DFT results

formula, space group, system, theory, result
cubic MgNbRuIn, "F-43m, no. 216", -, HSE06, computed smallest direct gap 1.51 eV
monoclinic AlAsTe₃, "C2/m, no. 12", -, HSEsol, computed smallest direct gap 0.70 eV; computed band gap with SOC 0.45 eV; density ρ 5.84 g/cc; decomposition energy ΔEd (compound minus competing phases) 24 meV/atom
Be4O3(SeO4), P1, -, HSE06, computed smallest direct gap 5.33 eV; computed band gap with SOC 5.15 eV
monoclinic Be₂SiS₄, "P2₁, no. 4", -, HSE06, computed smallest direct gap 3.84 eV
hexagonal MoBO₃, "P-6m2, no. 187", no spin, HSE06, computed smallest direct gap 1.26 eV; density ρ 4.24 g/cc
rhombohedral RbNbO₃, "R3m, no. 160", -, HSE06, computed smallest direct gap 4.85 eV
orthorhombic CdBe₃Te₄, "Pmn2₁, no. 31", -, HSE06, computed smallest direct gap 2.72 eV; density ρ 5.38 g/cc
rhombohedral Sc₆WO₁₂, "R-3, no. 148", -, HSE06, computed smallest direct gap 4.49 eV; computed band gap with SOC 4.39 eV
rhombohedral InAl₄BiSb₄, "R3m, no. 160", -, HSE06+D3, computed smallest direct gap 1.33 eV; density ρ 5.15 g/cc; decomposition energy ΔEd (compound minus competing phases) 39 meV/atom
orthorhombic YBiTeO₆, "P2₁2₁2₁, no. 19", -, HSE06, computed smallest direct gap 4.26 eV
trigonal Hg₂Cd(AsF₆)F, "P31c, no. 159", -, HSE06, computed smallest direct gap 2.65 eV; computed band gap with SOC 2.37 eV
tetragonal BaZnPF, "P4/nmm, no. 129", -, HSE06, computed smallest direct gap 1.24 eV; density ρ 5.11 g/cc; decomposition energy ΔEd (compound minus competing phases) -8 meV/atom